Simulation summary

At the r2SCAN+rVV10 level, Cs2SiSe4 (C2/m) shows a density of 4.14 g/cm³, an energy above competing phases of -26 meV/atom and a cohesive energy of 3.50 eV/atom.

According to r2SCAN+rVV10, Cl3 N1 Nd2 (Pbcn, orthorhombic) has a density of 4.76 g/cm³ and an energy above competing phases of -49 meV/atom.

At the r2SCAN level, SrCaCrNbO6 (Pc) shows a density of 5.16 g/cm³, an energy above competing phases of 14 meV/atom and a cohesive energy of 6.15 eV/atom.

At the r2SCAN level, Cu1 K2 O12 P4 (Cc, monoclinic) shows a density of 2.92 g/cm³, an energy above competing phases of -11 meV/atom and a cohesive energy of 5.04 eV/atom. Experiment gives Cu1 K2 O12 P4 (Cc) a density of 2.91 g/cm³ (single crystal, X-ray diffraction).

At the r2SCAN level, Rb3GeS3 (C2/m) shows a density of 3.20 g/cm³, an energy above competing phases of -16 meV/atom and a cohesive energy of 3.35 eV/atom.

According to r2SCAN, B1 Be1 W2 (Amm2, orthorhombic) has a density of 14.90 g/cm³, an energy above competing phases of -52 meV/atom, a cohesive energy of 6.86 eV/atom and a states at Fermi level of 0.37 per eV per atom.

According to r2SCAN+rVV10, ordered Mg₀.₅Hg₀.₅Te₀.₇₅Se₀.₂₅ (C2, monoclinic) has a density of 5.87 g/cm³, an energy above competing phases of 69 meV/atom and a cohesive energy of 2.55 eV/atom.

At the r2SCAN+rVV10 level, ErMn2Ge2 (I4/mmm) shows a density of 7.99 g/cm³, an energy above competing phases of -37 meV/atom and a states at Fermi level of 0.51 per eV per atom.

According to r2SCAN, Pt3 Te2 (P3̄m1, trigonal) has a density of 11.67 g/cm³, an energy above competing phases of 98 meV/atom, a cohesive energy of 4.52 eV/atom and a states at Fermi level of 0.46 per eV per atom.

At the r2SCAN+rVV10 level, F8 Sn2 Zr1 (C2/m, monoclinic) shows a density of 4.34 g/cm³, an energy above competing phases of 50 meV/atom and a cohesive energy of 4.96 eV/atom.

At the r2SCAN+rVV10 level, Bi1 Ru1 Te1 (P2₁/c, monoclinic) shows a density of 10.39 g/cm³, an energy above competing phases of -29 meV/atom and a cohesive energy of 4.15 eV/atom.

According to r2SCAN, Ag3 Pd3 Sc2 (Pmmm, orthorhombic) has a density of 9.05 g/cm³, an energy above competing phases of 95 meV/atom, a cohesive energy of 4.11 eV/atom and a states at Fermi level of 0.78 per eV per atom.

According to r2SCAN+rVV10, Ge2 In1 Sb1 Te5 (P3m1, trigonal) has a density of 6.33 g/cm³, an energy above competing phases of 48 meV/atom, a cohesive energy of 3.04 eV/atom and a states at Fermi level of 0.33 per eV per atom. In the lab, Ge2 In1 Sb1 Te5 (trigonal, P-3m1) shows a density of 6.4356 g/cm³ (X-ray density from lattice parameters).

According to r2SCAN, F1 Nb1 O4 Zr1 (P222₁, orthorhombic) has a density of 4.75 g/cm³, an energy above competing phases of 37 meV/atom and a cohesive energy of 6.82 eV/atom.

According to r2SCAN, ZrTiCu (I4mm) has a density of 6.52 g/cm³, an energy above competing phases of 16 meV/atom, a cohesive energy of 4.86 eV/atom and a states at Fermi level of 0.49 per eV per atom.

According to r2SCAN, 2H-NaTaS₂ has a density of 6.28 g/cm³ and an energy above competing phases of -34 meV/atom.